We ran r2SCANh+SOC on Cs2TiBr5I [#107] (+0.5% biaxial strain in the (110) plane) and found that its computed energy band gap is 1.87 eV. We ran HSE on Rb2HfCl6 [R-3] and found that its computed energy band gap is 5.08 eV.